Formula, Symmetry, Method, Remark, Enthalpy of mixing ΔH_mix from the C2/m end members In2Si2O7 and Sc2Si2O7 [meV per atom]
ScInSi2O7, #5, DFT (PBEsol), doubtful: it includes the strain energy of another functional's geometry, 3.386